DFT results

Task: estimate the r²SCAN result for the 193Ir Mössbauer spectrum of Ir2VAl in P4/mmm.
Answer: quadrupole splitting (Ir) 2.45 mm/s, field gradient Vzz (Ir) 15.9 ×10²¹ V/m² and field gradient's asymmetry (Ir) 0.01

Task: estimate the r2SCAN+rVV10 result for the 197Au Mössbauer parameters of Ag2BiAuCl6 in P1, #1.
Answer: quadrupole splitting (Au) -3.57 mm/s, field gradient Vzz (Au) -33.0 ×10²¹ V/m² and field gradient's asymmetry (Au) 0.36

Task: estimate the r²SCAN result for the 193Ir Mössbauer parameters of CrNi3Ir in P21/m, #11.
Answer: quadrupole splitting (Ir) 0.37 mm/s, field gradient Vzz (Ir) 2.36 ×10²¹ V/m² and field gradient's asymmetry (Ir) 0.27

Task: estimate the r²SCAN result for the 193Ir Mössbauer parameters of IrPd12Pt3 in P4/mmm, #123.
Answer: quadrupole splitting (Ir) 0.14 mm/s

Task: estimate the r2SCAN+rVV10 result for the 197Au Mössbauer spectrum of Rb2KAuO2 in Pnnm.
Answer: quadrupole splitting (Au) -6.01 mm/s, field gradient Vzz (Au) -56.6 ×10²¹ V/m² and field gradient's asymmetry (Au) 0.10

Task: estimate the r²SCAN result for the 197Au Mössbauer parameters of AuVSe2 in P63/mmc, #194.
Answer: quadrupole splitting (Au) -3.96 mm/s, field gradient Vzz (Au) -37.3 ×10²¹ V/m² and field gradient's asymmetry (Au) 0.03

Q: What does r²SCAN give for the 197Au Mössbauer parameters of BaPdAuGaSn in P4/nmm, #129?
A: The quadrupole splitting (Au) is 0.42 mm/s, the field gradient Vzz (Au) is 3.95 ×10²¹ V/m² and the field gradient's asymmetry (Au) is 0.00.

Task: estimate the r²SCAN result for the 197Au Mössbauer parameters of ZrRuAu2 in P4/mmm, #123.
Answer: quadrupole splitting (Au) 1.50 mm/s, field gradient Vzz (Au) 14.0 ×10²¹ V/m² and field gradient's asymmetry (Au) 0.23

Q: What does r²SCAN give for the 193Ir Mössbauer parameters of Ca2IrAgN in P4/mmm, #123?
A: The quadrupole splitting (Ir) is -7.98 mm/s, the field gradient Vzz (Ir) is -51.7 ×10²¹ V/m² and the field gradient's asymmetry (Ir) is 0.00.

Task: estimate the r²SCAN result for the 197Au Mössbauer spectrum of Ba6RhPdAu in P-31c.
Answer: quadrupole splitting (Au) -0.21 mm/s, field gradient Vzz (Au) -2.01 ×10²¹ V/m² and field gradient's asymmetry (Au) 0.00

Task: estimate the r²SCAN result for the 197Au Mössbauer parameters of Ni4AuAl5 in P4/mmm, #123.
Answer: quadrupole splitting (Au) 0.42 mm/s, field gradient Vzz (Au) 4.00 ×10²¹ V/m² and field gradient's asymmetry (Au) 0.00

Q: What does r²SCAN give for the 197Au Mössbauer parameters of Mg4Rh3Au in R-3m, #166?
A: The quadrupole splitting (Au) is 0.34 mm/s, the field gradient Vzz (Au) is 3.23 ×10²¹ V/m² and the field gradient's asymmetry (Au) is 0.00.